1. monoclinic P21/c Hf0.25Zr0.75O2 with 6.25% cation-site Mg doping and 3.12% of O sites vacant for charge compensation, fully relaxed, single Zr23Hf7Mg2O62 SQS: r²SCAN+rVV10 average Born effective charge of Mg 2.25 e, average Born effective charge of Zr 5.20 e, average Born effective charge of Hf 5.13 e, average Born effective charge of O -2.58 e